First-principles data

At the PBEsol on HSE06 geometries level, the Zr(Hf)–Ta(Hf) complex in HfO2 (space group Pca21) (charge -1, spin 1, about C1 symmetry, nucleus: Ta with 7 O at 2.12 to 2.30 Å, part of the defect and with the most spin) (remark: transition-metal guests' couplings missed their lab check; much of the isotropic part may be the PAW potential's error; the PAW potential made test molecules' isotropic parts too large; the electron may be partly the host's own; the orbital term is left out, and may be large; the isotropic part lacks core polarization) shows an isotropic part a_iso of the ¹⁸¹Ta hyperfine tensor of -250 MHz. At the DD-PBE0 on HSE06 geometries level, Ta on Al's site in wurtzite AlN (space group P63mc) (charge +1, spin 1/2, about Cs symmetry, nucleus: Ta with 5 N at 1.96 to 2.78 Å, part of the defect and with the most spin) (remark: transition-metal guests' couplings missed their lab check; much of the isotropic part may be the PAW potential's error; the PAW potential made test molecules' isotropic parts too large; the orbital term is left out, and may be large; the isotropic part lacks core polarization) shows an isotropic part a_iso of the ¹⁸¹Ta hyperfine tensor of -413 MHz. At the DD-PBE0 on HSE06 geometries level, Ta(i) in zinc blende AsGa (charge +1, spin 1, about C3v symmetry, nucleus: Ta with 4 Ga at 2.52 to 2.70 Å and 6 As at 2.83 to 2.89 Å, part of the defect and with the most spin) (remark: transition-metal guests' couplings missed their lab check; much of the isotropic part may be the PAW potential's error; the PAW potential made test molecules' isotropic parts too large; the orbital term is left out, and may be large; the isotropic part lacks core polarization) shows an isotropic part a_iso of the ¹⁸¹Ta hyperfine tensor of -180 MHz.